Simulation summary

Task: estimate the DD-r2SCAN result for a S-on-O substitution (SO) in monoclinic zirconium(IV) oxide (space group P21/c) (on O bonded to 3 Zr at 2.09 Å on average, magnetization 1 μB per cell at charge +3 and 0 μB per cell at charge +2, not the lowest-energy form at charge +2) (remark: it has rearranged away from the named sites; one charge is never the lowest (negative U)).
Answer: (3+/2+) thermodynamic transition level above the valence band edge 1.41 eV and (3+/2+) thermodynamic transition level below the conduction band edge 4.60 eV

Q: What does r2SCAN give for a pair made of interstitial H and the Sc vacancy (H_i–V_Sc) in bixbyite scandium sesquioxide (most stable configuration of each charge state) (remark: not checked against measurements)?
A: The (0/2-) thermodynamic transition level above the valence band edge is 0.66 eV, the pressure dependence of the (0/-2) level above E_V, d(E_T − E_V)/dP is 1 meV/GPa and the pressure coefficient of E_C − ε(0/-2) is 7 meV/GPa.

Q: What does PBEsol on r2SCAN geometries give for an extra Mg atom in amorphous Si3N4 (mean over cells' lowest sites) (remark: not checked against measurements; a learned potential made the glass; the guest binds to a flaw of the glass in some cells; a charge between them is left out, as it didn't stay on the guest)?
A: The (2+/0) thermodynamic transition level above the valence band edge is 1.21 eV.

Task: estimate the G0W0 from r2SCAN + r2SCAN+rVV10 relaxation energies result for a C-on-S substitution (CS) in 2H-moly disulfide (remark: not converged with the cell's size; not checked against measurements).
Answer: (0/-) thermodynamic transition level above the valence band edge 0.71 eV

Q: What does r2SCAN+rVV10 give for the Sn vacancy (V_Sn) in a free-standing puckered SnSe monolayer (remark: such values missed their lab check)?
A: The (0/2-) thermodynamic transition level above the valence band edge is 0.46 eV, the (0/2-) thermodynamic transition level below the conduction band edge is 0.93 eV and the Fermi-level position of the 0/-2 charge-state transition, with the vacuum level as zero is -4.20 eV.

Q: What does HSE06 give for substitutional Ni on the Se site in freestanding 2H-MoSe2 monolayer (remark: such values missed their lab check)?
A: The (+/0) thermodynamic transition level above the valence band edge is 0.35 eV, the (+/0) thermodynamic transition level below the conduction band edge is 1.62 eV, the Fermi-level position of the +1/0 charge-state transition, with the vacuum level as zero is -5.37 eV, the (0/-) thermodynamic transition level above the valence band edge is 1.61 eV, the (0/-) thermodynamic transition level below the conduction band edge is 0.36 eV and the Fermi-level position of the 0/-1 charge-state transition, with the vacuum level as zero is -4.11 eV.

Q: What does rev-vdW-DF2 give for interstitial S inside the layer in free-standing monolayer WS2 (2H) under 2% biaxial compression (remark: the same atoms are lower as another defect; such values missed their lab check)?
A: The (2+/+) thermodynamic transition level above the valence band edge is -0.49 eV, the (2+/+) thermodynamic transition level below the conduction band edge is 2.37 eV, the Fermi-level position of the +2/+1 charge-state transition, with the vacuum level as zero is -6.34 eV, the (+/0) thermodynamic transition level above the valence band edge is 0.22 eV, the (+/0) thermodynamic transition level below the conduction band edge is 1.66 eV and the Fermi-level position of the +1/0 charge-state transition, with the vacuum level as zero is -5.63 eV.

Q: What does r2SCAN with HSE06 band edges give for As on O's site in monoclinic HfO2 (space group P21/c) (on the 4e site with 3 Hf + 1 O neighbours at a mean 2.19 Å) (remark: an unsure finite-size correction; the host's gap may be too narrow; this method missed its lab check)?
A: The (5+/3+) thermodynamic transition level above the valence band edge is 1.84 eV and the (5+/3+) thermodynamic transition level below the conduction band edge is 3.85 eV.

Q: What does HISS give for a Ge-on-Si substitution (GeSi) in β-trisilicon tetranitride (M_tot = 0 μ_B at q = 0, M_tot = 1 μ_B at q = -1) (remark: one charge is never the lowest (negative U); this method missed its lab check)?
A: The (0/-) thermodynamic transition level above the valence band edge is 6.37 eV and the (0/-) thermodynamic transition level below the conduction band edge is 0.25 eV.

Task: estimate the G0W0 from r2SCAN + r2SCAN relaxation energies result for a Ti-on-C substitution (TiC) in 4H-carborundum (space group P63mc) (at the 2b Wyckoff position with 4 Si nearest neighbours, average distance 1.88 Å) (remark: less sure for a partly filled d or f shell; the host's gap may be too narrow; not converged with the cell's size; not checked against measurements).
Answer: (2+/+) thermodynamic transition level above the valence band edge 1.76 eV

Q: What does r2SCAN with HSE06 band edges + a hydrogenic model with r2SCAN's band mass give for Nb on Ti's site in tetragonal BaTiO3 (space group P4mm) (remark: the perfect host is probably unstable at 0 K; less sure for a partly filled d or f shell; the host's gap is unsure; this method missed its lab check)?
A: The (+/0) thermodynamic transition level above the valence band edge is 3.31 eV and the (+/0) thermodynamic transition level below the conduction band edge is 0.00 eV.

Task: estimate the DD-RSH-CAM result for a Ta-on-Al substitution (TaAl) in YAG (yttrium aluminium garnet) (space group Ia-3d) (substitutional site 16a, coordination number 6 with O ligands, mean bond length at the site 1.92 Å) (remark: spin-orbit coupling matters here, and is left out; less sure for a partly filled d or f shell; a charge may not be stable; the carriers may be the host's own; the host's gap may be too wide).
Answer: (-/2-) thermodynamic transition level above the valence band edge 7.43 eV and (-/2-) thermodynamic transition level below the conduction band edge 0.66 eV

Q: What does PBEsol on r2SCAN geometries give for an extra gallium atom in a borosilicate glass with four B to 15 Si atoms (energetically preferred site of each cell, arithmetic mean over cells) (remark: not checked against measurements; the glass is a bond-switching model; inside a band)?
A: The (3+/+) thermodynamic transition level above the valence band edge is -0.33 eV.

Q: What does HSE06 give for Ru on Nb's site in ferroelectric LiNbO3 (space group R3c) (remark: less sure for a partly filled d or f shell; the host's gap is unsure)?
A: The (0/-) thermodynamic transition level above the valence band edge is 2.93 eV, the (0/-) thermodynamic transition level below the conduction band edge is 2.30 eV, the (-/2-) thermodynamic transition level above the valence band edge is 3.41 eV, the (-/2-) thermodynamic transition level below the conduction band edge is 1.82 eV, the (2-/3-) thermodynamic transition level above the valence band edge is 4.06 eV and the (2-/3-) thermodynamic transition level below the conduction band edge is 1.17 eV.

Q: What does HSE06 give for P on N's site in GaAl7N8 (space group Cm) (an ordered alloy, on the 2a site with 3 Al + 1 Ga neighbours at a mean 1.91 Å) (remark: the host's gap may be too narrow)?
A: The (+/0) thermodynamic transition level above the valence band edge is 0.87 eV and the (+/0) thermodynamic transition level below the conduction band edge is 4.36 eV.

Task: estimate the r2SCAN result for the Al vacancy (VAl) in α-aluminum(III) oxide (space group R-3c) (M_tot = 3 μ_B at q = 0, M_tot = 2 μ_B at q = -1) (remark: the spin is unsure; this method missed its lab check).
Answer: (0/-) thermodynamic transition level above the valence band edge 0.79 eV and (0/-) thermodynamic transition level below the conduction band edge 6.36 eV

Task: estimate the r2SCAN+rVV10 result for a vacancy of N beside a vacancy of N in free-standing monolayer h-BN (remark: such values missed their lab check).
Answer: (2+/+) thermodynamic transition level above the valence band edge -1.61 eV, Fermi-level position of the +2/+1 charge-state transition, with the vacuum level as zero -7.65 eV, (+/0) thermodynamic transition level above the valence band edge 0.36 eV, Fermi-level position of the +1/0 charge-state transition, with the vacuum level as zero -5.69 eV, (0/-) thermodynamic transition level above the valence band edge 3.84 eV and Fermi-level position of the 0/-1 charge-state transition, with the vacuum level as zero -2.21 eV

Q: What does PBEsol on r2SCAN geometries give for an additional In atom in organosilicate glass (SiCOH) containing one CH3 group for every three Si (energetically preferred site of each cell, arithmetic mean over cells) (remark: not checked against measurements; the glass is a bond-switching model; inside a band)?
A: The (2+/+) thermodynamic transition level above the valence band edge is -0.56 eV.

Q: What does r2SCAN+rVV10 give for CH-substituted 1T-HfS2 single layer, CH on the S sublattice, free-standing (remark: depends on the cell's size; one charge is never the lowest in HSE06 (negative U); such values missed their lab check)?
A: The (0/-) thermodynamic transition level above the valence band edge is 0.29 eV, the (0/-) thermodynamic transition level below the conduction band edge is 1.34 eV and the Fermi-level position of the 0/-1 charge-state transition, with the vacuum level as zero is -6.42 eV.

Q: What does r2SCAN+rVV10 give for Sn on In's site in free-standing monolayer InSe (remark: such values missed their lab check)?
A: The (+/0) thermodynamic transition level above the valence band edge is 1.48 eV, the (+/0) thermodynamic transition level below the conduction band edge is 0.59 eV, the Fermi-level position of the +1/0 charge-state transition, with the vacuum level as zero is -4.79 eV, the (0/-) thermodynamic transition level above the valence band edge is 1.95 eV, the (0/-) thermodynamic transition level below the conduction band edge is 0.12 eV and the Fermi-level position of the 0/-1 charge-state transition, with the vacuum level as zero is -4.32 eV.

Q: What does r2SCAN with HSE06 band edges give for interstitial C in HfZrO4 (space group P21) (an ordered alloy) (remark: a lower state may be missing; a charge may not be stable; the host's gap may be too narrow)?
A: The (2+/+) thermodynamic transition level above the valence band edge is 3.17 eV, the (2+/+) thermodynamic transition level below the conduction band edge is 2.53 eV, the (+/0) thermodynamic transition level above the valence band edge is 3.26 eV, the (+/0) thermodynamic transition level below the conduction band edge is 2.45 eV, the (0/-) thermodynamic transition level above the valence band edge is 3.39 eV and the (0/-) thermodynamic transition level below the conduction band edge is 2.31 eV.

Task: estimate the r2SCAN+rVV10 with spin–orbit coupling result for 1T-HfSe2 (monolayer, free-standing), defect: Sb adatom (remark: depends on the cell's size; such values missed their lab check).
Answer: (0/-) thermodynamic transition level above the valence band edge 0.93 eV, (0/-) thermodynamic transition level below the conduction band edge -0.14 eV and Fermi-level position of the 0/-1 charge-state transition, with the vacuum level as zero -4.79 eV

Task: estimate the HSE06 + a hydrogenic model with r2SCAN's band mass result for a C-on-As substitution (CAs) in cubic boron monoarsenide (remark: not checked against measurements).
Answer: (0/-) thermodynamic transition level above the valence band edge 0.07 eV and (0/-) thermodynamic transition level below the conduction band edge 1.75 eV

Task: estimate the r2SCAN with HSE06 band edges result for Hf on Be's site in wurtzite BeO (space group P63mc) (remark: spin-orbit coupling matters here, and is left out; less sure for a partly filled d or f shell; the host's gap may be too narrow).
Answer: (+/0) thermodynamic transition level above the valence band edge 6.93 eV, (+/0) thermodynamic transition level below the conduction band edge 2.64 eV, (0/-) thermodynamic transition level above the valence band edge 7.95 eV and (0/-) thermodynamic transition level below the conduction band edge 1.61 eV

Q: What does HSE06 give for a pair made of interstitial F and a Si vacancy (F_i–V_Si) in elemental silicon (M_tot = 1 μ_B at q = 0, M_tot = 2 μ_B at q = -1) (remark: the spin is unsure)?
A: The (0/-) thermodynamic transition level above the valence band edge is 0.94 eV and the (0/-) thermodynamic transition level below the conduction band edge is 0.20 eV.

Q: What does r2SCAN with HSE06 band edges give for interstitial N in tetragonal PbTiO3 (space group P4mm) (remark: a lower state may be missing; the host's gap is unsure)?
A: The (0/-) thermodynamic transition level above the valence band edge is 1.58 eV, the (0/-) thermodynamic transition level below the conduction band edge is 1.48 eV, the (-/3-) thermodynamic transition level above the valence band edge is 2.34 eV and the (-/3-) thermodynamic transition level below the conduction band edge is 0.72 eV.

Task: estimate the r2SCAN with HSE06 band edges result for interstitial Cu (Cu_i) in α-tellurium(IV) oxide (remark: a lower state may be missing; less sure for a partly filled d or f shell; a charge may not be stable; the carriers may be the host's own; the host's gap may be too narrow).
Answer: (3+/2+) thermodynamic transition level above the valence band edge 0.27 eV and (3+/2+) thermodynamic transition level below the conduction band edge 3.89 eV

Task: estimate the r2SCAN with HSE06 band edges result for interstitial As in cubic Y2O3 (space group Ia-3) (remark: a lower state may be missing; the host's gap may be too narrow).
Answer: (+/-) thermodynamic transition level above the valence band edge 3.52 eV, (+/-) thermodynamic transition level below the conduction band edge 2.13 eV, (-/3-) thermodynamic transition level above the valence band edge 3.99 eV and (-/3-) thermodynamic transition level below the conduction band edge 1.66 eV

Q: What does HSE06 give for a Ca-on-Zr substitution (CaZr) in antiferroelectric lead(II) zirconate (remark: the host's gap is unsure)?
A: The (0/2-) thermodynamic transition level above the valence band edge is 0.69 eV and the (0/2-) thermodynamic transition level below the conduction band edge is 3.19 eV.

Q: What does DD-RSH-CAM give for a Ni-on-Al substitution (NiAl) in In3AlAs4 (space group P-43m) (alloy with ordered site occupancies) (remark: spin-orbit coupling matters here, and is left out; less sure for a partly filled d or f shell; this method missed its lab check)?
A: The (0/-) thermodynamic transition level above the valence band edge is 0.01 eV and the (0/-) thermodynamic transition level below the conduction band edge is 1.15 eV.

Q: What does HSE06 give for B on O's site in ferroelectric LiTaO3 (space group R3c) (remark: an unsure finite-size correction; the host's gap is unsure)?
A: The (5+/3+) thermodynamic transition level above the valence band edge is 3.91 eV and the (5+/3+) thermodynamic transition level below the conduction band edge is 1.58 eV.

Task: estimate the HSE06 + a hydrogenic model with r2SCAN's band mass result for a Hf-on-In substitution (HfIn) in indium monophosphide (remark: spin-orbit coupling matters here, and is left out; less sure for a partly filled d or f shell; this method missed its lab check).
Answer: (+/0) thermodynamic transition level above the valence band edge 1.42 eV and (+/0) thermodynamic transition level below the conduction band edge 0.00 eV